Computed values

Calculations on KInO2 (P-3m1) with DFT-PBEsol yield a CBM effective mass of 0.30 mₑ.